Calculated properties

## rhombohedral TbRbO₂ in R3̄m
r²SCANh results
enthalpy of formation: -2.95 eV atom⁻¹